Relaxed structures from a DFT study of C on O's site next to La on Hf's site in HfZrO4 (Pc); polar orthorhombic phase, Hf and Zr in alternate (001) planes, on the O site with 2 Hf and 2 Zr at a mean 2.19 Å

They can include metastable forms, forms that only their symmetry keeps from distorting, and reference structures, such as a clean host or a free molecule. Many lattices were held, and may come from another functional. Learned potentials proposed many of the starting structures, and made any amorphous part.

A supercell with the defect (1 C, 23 Hf, 1 La, 95 O and 24 Zr atoms, net moment 1 μB), relaxed in HSE06:
144
Lattice="-5.2731 -10.1022 5.0861 -5.25 5.0511 -10.1482 5.2808 -5.0511 -10.1641" pbc="T T T"
Zr -0.146 -1.161 -17.745
O -1.383 -4.867 -16.479
O -1.366 0.215 -16.466
O -0.707 -2.191 -15.944
Hf -2.435 -6.238 -15.237
Hf 0.196 -3.868 -15.227
Hf -2.43 -1.166 -15.208
O -3.833 -5.281 -13.981
O -1.181 -4.889 -13.975
O -1.126 0.164 -13.95
O -3.658 -0.237 -13.782
O -4.54 -2.948 -13.453
O -4.551 -7.927 -13.405
O -1.907 -7.233 -13.427
O 0.73 -2.896 -13.43
O -1.881 -2.234 -13.432
Zr -2.778 -8.909 -12.674
Zr -5.414 -6.223 -12.696
Zr -0.135 -6.236 -12.689
Zr -2.756 -3.914 -12.725
Zr 2.487 -3.873 -12.69
Zr -0.132 -1.215 -12.695
Zr -2.704 1.212 -12.599
Zr -5.09 -1.352 -12.384
O -4.021 -10.285 -11.403
O -1.388 -9.911 -11.409
O -4.008 -5.228 -11.418
O 1.233 -5.241 -11.408
O -1.398 -4.871 -11.419
O 3.856 -4.87 -11.407
O -1.345 0.163 -11.384
O -3.935 -0.116 -11.263
O -3.431 -2.754 -10.992
O -3.329 -7.914 -10.869
O -0.699 -7.25 -10.881
O -5.932 -7.21 -10.859
O 1.923 -2.861 -10.887
O -0.731 -2.218 -10.875
O -5.989 -2.229 -10.723
O -3.281 2.187 -10.705
Hf -2.431 -11.283 -10.154
Hf -2.425 -6.242 -10.152
Hf -5.069 -8.922 -10.142
Hf 0.188 -8.923 -10.136
Hf 2.808 -6.209 -10.118
Hf -5.064 -3.93 -10.123
Hf 0.192 -3.882 -10.149
Hf -2.415 -1.167 -10.12
Hf -5.073 1.229 -10.096
O -3.8 -10.296 -8.892
O -1.174 -9.941 -8.892
O -3.822 -5.24 -8.903
O 1.429 -5.213 -8.89
O -6.464 -4.859 -8.878
O -1.187 -4.88 -8.903
O 4.064 -4.861 -8.883
O -1.192 0.194 -8.878
O -3.826 -0.192 -8.821
O -6.451 0.193 -8.848
O -1.912 -12.301 -8.357
O 0.715 -7.924 -8.355
O -1.923 -7.263 -8.383
O -7.169 -7.235 -8.383
O -4.558 -2.878 -8.354
O 0.716 -2.853 -8.378
O -1.922 -2.195 -8.39
O -4.544 -7.93 -8.343
O 3.331 -7.22 -8.335
O -7.214 -2.157 -8.289
O -4.575 2.188 -8.282
Zr -0.146 -11.303 -7.611
Zr -2.766 -8.955 -7.634
Zr 2.49 -8.912 -7.594
Zr -5.448 -6.261 -7.629
Zr -0.15 -6.25 -7.594
Zr -8.053 -3.871 -7.598
Zr 2.461 -3.856 -7.579
Zr -2.802 -3.848 -7.635
Zr -5.412 -1.178 -7.599
Zr -0.152 -1.18 -7.62
Zr -2.793 1.203 -7.599
O 1.229 -10.298 -6.353
O 1.307 -5.349 -6.353
O -4.119 -5.219 -6.369
O -1.552 -4.982 -6.421
O -4.034 -10.337 -6.336
O -1.408 -9.966 -6.349
O -9.302 -5.23 -6.309
O -6.688 -4.87 -6.325
O -4.034 -0.184 -6.302
O -1.411 0.282 -6.326
O -0.788 -7.313 -5.852
O 1.95 -2.777 -5.875
O -0.785 -2.043 -5.916
O -0.715 -12.307 -5.788
O -3.373 -8.01 -5.828
O 1.92 -7.938 -5.77
O -5.982 -7.264 -5.814
O -8.619 -2.866 -5.776
O -3.353 -2.869 -5.807
O -5.981 -2.188 -5.783
O -3.355 2.2 -5.776
Hf -2.645 -6.243 -5.249
Hf 0.179 -13.974 -5.051
Hf -2.455 -11.289 -5.071
Hf -5.082 -8.965 -5.085
Hf 0.175 -8.929 -5.111
Hf -5.105 -3.858 -5.065
Hf -2.45 -1.154 -5.101
Hf -7.705 -6.204 -5.03
La 0.01 -3.918 -4.877
O -3.828 -10.263 -3.815
O -1.238 -9.844 -3.809
O -9.103 -5.231 -3.788
O -3.894 -5.23 -3.845
O -6.476 -4.851 -3.795
O -3.825 -0.209 -3.782
O -1.218 0.135 -3.803
C -1.347 -5.698 -3.602
O -1.801 -2.391 -3.402
O -1.914 -12.26 -3.275
O -4.493 -7.878 -3.31
O -4.544 -2.869 -3.26
O -7.17 -7.206 -3.222
O -1.861 -6.941 -3.199
O 0.799 -2.847 -2.93
Zr -2.827 -8.916 -2.513
Zr -5.432 -6.224 -2.521
Zr -2.838 -3.9 -2.484
Zr -0.157 -1.168 -2.473
O -4.026 -10.211 -1.297
O -1.402 -9.894 -1.264
O -4.042 -5.23 -1.247
O -1.365 -4.849 -1.201
O -3.356 -7.875 -0.735
O -5.966 -7.224 -0.694
O -3.352 -2.849 -0.722
O -0.731 -2.153 -0.658
Hf -2.446 -11.273 -0.016
Hf -5.105 -8.922 0.019
Hf -2.447 -6.203 0.036
O -3.847 -10.3 1.252
O -3.834 -5.225 1.271
O -4.577 -7.946 1.815
